Calculated properties

We ran HSE06 hybrid DFT on Al3Ga3InAs7 (space group No. 160) and found that its calculated band gap is 1.2 eV.